Calculated properties

Q: What does ωB97M-V//ωB97X-D3(BJ) give for the dipolar dissociation (DD) channel e⁻ + CClBr2 → Br⁻ + [CClBr]⁺ + e⁻ (gas phase) (remark: not checked against measurements)?
A: The thermochemical onset at 0 K is 7.92 eV.

Task: estimate the ωB97M-V//ωB97X-D3(BJ) result for the gas-phase dissociative ionization e⁻ + WO2H → W(O)H + O⁺ + 2 e⁻ (remark: not checked against measurements).
Answer: thermochemical onset at 0 K 21.00 eV

Task: estimate the ωB97M-V//ωB97X-D3(BJ) result for the gas-phase dissociative electron attachment e⁻ + CF3OH → CF3O⁻ + H (parent molecule: trifluoromethanol) (remark: not checked against measurements).
Answer: thermochemical onset at 0 K 0.56 eV

Task: estimate the ωB97M-V//ωB97X-D3(BJ) result for the gas-phase ion-pair formation e⁻ + Fe(iPr-amd) → Fe⁻ + iPr-amd⁺ (rearranged) + e⁻ (iPr-amd: N,N'-diisopropylacetamidinato) (remark: not checked against measurements; a ground state's spin is unsure).
Answer: thermochemical onset at 0 K 8.03 eV

Task: estimate the PBE0-D3(BJ)//ωB97X-D3(BJ) result for the gas-phase dissociative ionization e⁻ + RuCl2(OH) → RuCl2 + OH⁺ + 2 e⁻ (remark: not checked against measurements; a ground state's spin is unsure).
Answer: thermochemical onset at 0 K 15.40 eV

Task: estimate the PBE0-D3(BJ)//ωB97X-D3(BJ) result for the gas-phase ion-pair formation e⁻ + RhMe(CO) → Rh(CO)⁺ + CH3⁻ + e⁻ (remark: not checked against measurements).
Answer: thermochemical onset at 0 K 10.14 eV

Task: estimate the PBE0-D3(BJ)//ωB97X-D3(BJ) result for the gas-phase electron-impact dissociative ionization e + AlCl(OH)2 → Al(OH)2⁺ + Cl + 2e (remark: not checked against measurements; a structure keeps a stray imaginary mode).
Answer: thermochemical onset at 0 K 12.35 eV

Task: estimate the CCSD(T)//ωB97X-D3(BJ) result for the dipolar dissociation (DD) channel e⁻ + COBr → Br⁻ + [CO]⁺ + e⁻ (gas phase) (remark: not checked against measurements).
Answer: thermochemical onset at 0 K 10.57 eV

Task: estimate the r2SCAN-D4//ωB97X-D3(BJ) result for the dipolar dissociation (DD) channel e⁻ + ZrF(OH)3 → F⁻ + [Zr(OH)3]⁺ + e⁻ (gas phase) (remark: not checked against measurements).
Answer: thermochemical onset at 0 K 9.70 eV

Task: estimate the CCSD(T)//ωB97X-D3(BJ) result for dissociative electron attachment to gas-phase TaHF4 yielding F⁻ and TaHF3 (remark: not checked against measurements).
Answer: thermochemical onset at 0 K 2.74 eV

Q: What does B2GP-PLYP-D3(BJ)//ωB97X-D3(BJ) give for the gas-phase ion-pair formation e⁻ + Mg(SMe)2 → Mg(SMe)⁺ + SMe⁻ + e⁻ (remark: not checked against measurements)?
A: The thermochemical onset at 0 K is 8.45 eV.

Task: estimate the r2SCAN-D4//ωB97X-D3(BJ) result for the gas-phase dissociative ionization e⁻ + LaCl3(OMe2) → LaCl3⁺ + Me2O + 2 e⁻ (remark: not checked against measurements).
Answer: thermochemical onset at 0 K 11.02 eV